Computed values

Crystal & Method & Remark & Single-path hopping rate in the most favourable direction at 25 °C [s⁻¹] & Single-path hopping rate in the most favourable direction at 100 °C [s⁻¹] & Single-path hopping rate in the most favourable direction at 250 °C [s⁻¹] & Single-path hopping rate in the most favourable direction at 400 °C [s⁻¹] \\
\hline
a single Co adatom on Cu(100) with a quarter monolayer of N & transition-state theory on r2SCAN+rVV10 & not checked against measurements; the adatom is metastable, as it's lower once it enters or rearranges the surface; the added element's arrangement is assumed; the prefactor is assumed, and may be tenfold off & 2.5e+08 & 2.4e+09 & 3.4e+10 & 1.6e+11 \\
single Co adatom on the Mo_0.75Bi_0.25 top layer of Mo(110) & transition-state theory on r2SCAN+rVV10 & not checked against measurements; a lower site may have been missed; the adatom is metastable, as it's lower once it enters or rearranges the surface; functionals disagree on its spin; the added element's arrangement is assumed & 0.00084 & 1.2 & 5100 & 520000 \\